Calculated properties

Q: What does r2SCAN give for Os4B5 (space group P63/mmc)?
A: The D<sub>calc</sub> is 15.22 g/cm³, the energy above the lowest-energy combination of other phases is -6 meV per atom, the atomization energy per atom is 7.32 eV/atom and the density of states at the Fermi energy is 0.18 per eV per atom.

Q: What does r2SCAN give for Co2Ni4Zn3 (space group P2/m)?
A: The D<sub>calc</sub> is 8.91 g/cm³, the energy above the lowest-energy combination of other phases is 68 meV per atom, the atomization energy per atom is 3.72 eV/atom and the density of states at the Fermi energy is 0.48 per eV per atom.

Task: estimate the r²SCAN+rVV10 result for Tl<sub>2</sub>Zn<sub>3</sub>Se<sub>2</sub>S<sub>2</sub> (space group No. 115).
Answer: D<sub>calc</sub> 6.55 g/cm³, energy above the lowest-energy combination of other phases 42 meV per atom and atomization energy per atom 3.08 eV/atom

Task: estimate the r²SCAN+rVV10 result for sodium hydroxide (NaOH) (space group No. 36).
Answer: D<sub>calc</sub> 2.31 g/cm³ and energy above the lowest-energy combination of other phases -142 meV per atom
Experiment gives NaOH (Cmcm) a density of 2.03 g/cm³.

Q: What does r2SCAN give for Ca2SnSe3 (space group Imm2)?
A: The D<sub>calc</sub> is 4.50 g/cm³, the energy above the lowest-energy combination of other phases is 38 meV per atom and the atomization energy per atom is 4.16 eV/atom.

Q: What does r2SCAN give for NaLiAl2O4 (space group R-3m)?
A: The D<sub>calc</sub> is 3.53 g/cm³, the energy above the lowest-energy combination of other phases is 18 meV per atom and the atomization energy per atom is 5.52 eV/atom.

Task: estimate the r2SCAN result for Y<sub>2</sub>Pd<sub>6</sub>B (space group No. 225).
Answer: D<sub>calc</sub> 9.43 g/cm³, energy above the lowest-energy combination of other phases 5 meV per atom, atomization energy per atom 5.18 eV/atom and density of states at the Fermi energy 1.07 per eV per atom

Task: estimate the r2SCAN result for BaAl<sub>3</sub> (space group No. 47).
Answer: D<sub>calc</sub> 3.46 g/cm³, energy above the lowest-energy combination of other phases 36 meV per atom, atomization energy per atom 3.46 eV/atom and density of states at the Fermi energy 0.40 per eV per atom

Task: estimate the rev-vdW-DF2 result for 1T-tantalum(IV) sulfide (space group No. 164).
Answer: D<sub>calc</sub> 7.08 g/cm³ and density of states at the Fermi energy 0.504 per eV per atom
In experiments on it, the density is 7.1 g/cm³ (1s, pycnometry).

Task: estimate the r2SCAN result for InGeTaO6 (space group P312).
Answer: D<sub>calc</sub> 7.54 g/cm³, energy above the lowest-energy combination of other phases 79 meV per atom and atomization energy per atom 5.76 eV/atom

Q: What does r²SCAN+rVV10 give for ZnGa<sub>2</sub>Sn<sub>2</sub>S<sub>8</sub> (space group No. 81)?
A: The D<sub>calc</sub> is 3.85 g/cm³ and the atomization energy per atom is 3.66 eV/atom.

Task: estimate the r²SCAN+rVV10 result for Cs<sub>2</sub>(IO<sub>3</sub>)I (space group No. 160).
Answer: D<sub>calc</sub> 4.54 g/cm³, energy above the lowest-energy combination of other phases 115 meV per atom and atomization energy per atom 3.04 eV/atom

Task: estimate the r²SCAN+rVV10 result for Na<sub>3</sub>SmBr<sub>6</sub> (space group No. 148).
Answer: D<sub>calc</sub> 3.75 g/cm³ and energy above the lowest-energy combination of other phases 36 meV per atom

Task: estimate the r²SCAN+rVV10 result for KScSeS (space group No. 156).
Answer: D<sub>calc</sub> 3.32 g/cm³, energy above the lowest-energy combination of other phases 39 meV per atom and atomization energy per atom 4.66 eV/atom

Q: What does PBE give for NiPt2Zn (space group P4/mmm)?
A: The D<sub>calc</sub> is 15.26 g/cm³, the energy above the lowest-energy combination of other phases is 18 meV per atom, the atomization energy per atom is 4.54 eV/atom and the density of states at the Fermi energy is 0.85 per eV per atom.

Task: estimate the vdW-DF-cx result for vacancy-ordered double perovskite potassium hexachloropalladate.
Answer: D<sub>calc</sub> 2.90 g/cm³ and energy above the lowest-energy combination of other phases -109 meV per atom